formula, symmetry, method, remark, enthalpy of mixing ΔH_mix from the Pm-3m end members RuAl and RuGe [meV/atom]
Ru2AlGe, P4/mmm, WC, doubtful: it includes the strain energy of another functional's geometry, -35.47